## electron-impact dissociative attachment of COBr2 gas forming CBr2 and O⁻
B2GP-PLYP-D3(BJ)//ωB97X-D3(BJ) results
remark: not checked against measurements
thermochemical threshold E_th(0 K): 5.91 eV